Simulation summary

formula & symmetry & case & functional & D(E) averaged from about 0.2 eV below to about 0.2 eV above EF [states/eV per atom] \\
\hline
(110)-oriented tetragonal AlCo2Mo surface & P4/mmm & 5.7 Å film & LDA & 1.026 \\